{"compound": "Ba2ZnBi6", "space_group": "C2/m", "method": "r2SCAN+rVV10", "width of the hyperbolic frequency range [eV]": 0.00, "absorptive part ε_2 of the interband dielectric function averaged from 800 to 2500 nm": 47}
{"compound": "In2S3", "space_group": "Imm2", "method": "r2SCAN+rVV10", "m_e* along a [m₀]": 0.20, "electron effective mass along c [m₀]": 0.22, "electron mass parallel to the b-axis [m₀]": 0.25}
{"compound": "Y2ScHfAs4", "space_group": "P2/m", "method": "DFT-r2SCAN", "DOS at E_F with SOC [per eV per atom]": 0.22}
{"compound": "AuAgHf", "space_group": "I4mm", "method": "DFT-r2SCAN", "average QTAIM charge of Hf [e]": 1.70, "average QTAIM charge of Ag [e]": -0.54, "average QTAIM charge of Au [e]": -1.16}
{"compound": "Ni₅Sc₂As₃", "space_group": "Cmc2₁", "method": "DFT-r2SCAN", "bulk resistivity times mean free path along the axis where the product is largest [×10⁻¹⁶ Ω m²]": 38.4}
{"compound": "Ti₃Hf", "space_group": "Pmmn", "method": "DFT-r2SCAN", "formation energy from the elements [eV atom⁻¹]": 0.03}
{"compound": "Pd₆BaSb₄", "space_group": "P6̄m2", "method": "DFT-r2SCAN", "nearest-neighbour Pd–Sb distance [angstrom]": 2.68, "nearest-neighbour Ba–Sb distance [angstrom]": 3.37}
{"compound": "Y3Ir2Si", "space_group": "Pnma", "system": "193Ir Mössbauer spectrum", "method": "DFT-r2SCAN", "average isomer shift relative to Ir metal [mm/s]": 1.93}
{"compound": "C13H16O4", "space_group": "P21", "method": "DFT-HSE06", "calculated VBM–CBM gap [eV]": 5.53}
{"compound": "VLiKCl₆", "space_group": "C2", "method": "r2SCAN+U+rVV10", "hole effective mass m_h* at 7° from the (100) normal [m₀]": 2.7, "hole mass 7° off the c-axis [m₀]": 6.6}
{"compound": "V₂AgS₄", "space_group": "C2/m", "method": "DFT-r2SCAN", "K_0 [GPa]": 65}
{"compound": "PtOF₂", "space_group": "Pca2₁", "method": "r2SCAN+rVV10", "cohesive energy per atom with spin-orbit coupling (SOC) [eV atom⁻¹]": 3.70}
{"compound": "SnGe₂Se₃", "space_group": "P2₁/m", "method": "r2SCAN+rVV10", "electron effective mass at 13° from the a axis [m₀]": 0.16, "electron effective mass along a direction 13° from the reciprocal axis c* [m₀]": 0.21, "electron mass parallel to the b-axis [m₀]": 0.31}
{"compound": "Heusler Zn₂AuAg", "method": "DFT-r2SCAN", "elastic constant C11 [GPa]": 133, "elastic constant C12 [GPa]": 119, "elastic constant C44 [GPa]": 59.9}
{"compound": "RbLaN₄H₈", "space_group": "C2/c", "method": "DFT-r2SCAN", "average QTAIM charge of Rb [e]": 0.84, "average QTAIM charge of La [e]": 2.14, "average QTAIM charge of N [e]": -1.37, "average QTAIM charge of H [e]": 0.31}
{"compound": "C6H12BNO6", "space_group": "C2221", "method": "r2SCAN+rVV10", "hydrostatic pressure coefficient of the energy gap [meV/GPa]": -22.8, "calculated band gap volume deformation potential [eV]": 0.41, "calculated hydrostatic deformation potential of the lowest direct gap (dE/d ln V) [eV]": 0.41, "bulk modulus B [GPa]": 17.8}
{"compound": "RhMo₄Zr₉", "space_group": "P6₃/mmc", "method": "DFT-r2SCAN", "unscreened Drude plasma energy [eV]": 2.19, "position of the lowest plasmon resonance [eV]": 18.33, "quasi-static Q_LSPR (−ε_1/ε_2) at 633 nm": 0.18, "total solar absorptance of an opaque surface [%]": 36, "daylight transmittance of a 10 nm film [%]": 17, "width of the hyperbolic frequency range [eV]": 0.00}
{"compound": "LiMn2SbO6", "space_group": "R3", "method": "r2SCAN+U", "average QTAIM charge of Li [e]": 0.91, "average QTAIM charge of Mn [e]": 1.80, "average QTAIM charge of Sb [e]": 3.01, "average QTAIM charge of O [e]": -1.25}
{"compound": "ZnMoTi₂", "space_group": "P4/mmm", "method": "DFT-r2SCAN", "volume-normalised absorption cross-section of a small spherical particle in water over 400–700 nm [μm²/μm³]": 9.8, "volume-normalised absorption cross-section of a small spherical particle in water over 700–1350 nm [μm²/μm³]": 4.5}
{"compound": "Al₂BaSe₄", "space_group": "I4/m", "method": "r2SCAN+rVV10", "cell volume per atom [Å3/atom]": 27.8}
{"compound": "InAg₄Sr₅", "space_group": "P4/mmm", "method": "DFT-r2SCAN", "wavelength at the reflectance minimum [nm]": 560, "reflectance at the local minimum of the reflection spectrum [%]": 43}
{"compound": "full-Heusler SnPd₂Y", "method": "DFT-r2SCAN", "elastic constant C11 [GPa]": 149, "elastic constant C12 [GPa]": 102, "elastic constant C44 [GPa]": 19.4}
{"compound": "C₉H₇AgN₂", "space_group": "P2₁", "method": "r2SCAN+rVV10", "cell volume per atom [Å3/atom]": 10.3}
{"compound": "InPt₂Sb", "space_group": "P6̄m2", "method": "DFT-r2SCAN", "CIELAB lightness L*": 79, "colour parameter a*": 2, "b*": 1, "chroma in the CIE L*a*b* colour space": 2}